First-principles data

According to r2SCAN meta-GGA, an O atom (bonded to 3 In at 2.12 to 2.20 Å) in amorphous In-Ga-Zn oxide (In:Ga:Zn = 4:1:1) (defect-free, quenched sample 5) (remark: such values missed their lab check; a learned potential made the glass) has a quadrupole coupling C_Q of ¹⁷O of 3.25 MHz and a field-gradient asymmetry η of 0.60.

At the r2SCAN meta-GGA level, the 10 non-hydroxyl O atoms (those within 4 Å of the defect) at interstitial H (charge +1; as a hydroxyl; nearest metals In at 2.6 Å, In at 2.6 Å, Zn at 2.7 Å, Zn at 2.7 Å and In at 3.0 Å) in amorphous indium gallium zinc oxide with an atomic ratio of In:Ga:Zn = 5:1:6 (remark: not checked against measurements; a learned potential made the glass; without the cell's charged background, about 0.2 eV higher per unit of positive charge) shows a mean initial-state O 1s binding-energy shift (relative to the same atoms without the defect) of -0.11 eV.

At the HSE06 hybrid DFT level, Ca on Al's site next to Zr on Al's site in alpha-Al2O3 (space group R-3c) (charge -1, spin 1/2, about C3 symmetry, nucleus: O with 3 Al at 1.82 to 1.97 Å and 1 Zr at 2.08 Å, 2.08 Å from the atom with the most spin, mean of 3 alike) shows a principal ¹⁷O hyperfine value (smallest in size) of 3.52 MHz, a principal ¹⁷O hyperfine value (middle in size) of 3.84 MHz, a principal ¹⁷O hyperfine value (largest in size) of -5.02 MHz and a core-polarization part of the isotropic ¹⁷O hyperfine coupling of 1.31 MHz.

At the harmonic transition-state theory on RPBE//rev-vdW-DF2 level, the reaction SiF4* → SiF3* + F* on Si-terminated Mo5Si3(110) shows a log10 of the forward rate constant in s⁻¹ (200 °C) of 0.4, a log10 of the forward rate constant in s⁻¹ (300 °C) of 2.4, a log10 of the forward rate constant in s⁻¹ (400 °C) of 3.8, a log10 of the backward rate constant in s⁻¹ (300 °C, per site at unit coverages) of 2.3 and a log10 of the reaction probability per collision from the gas (300 °C) of -13.5.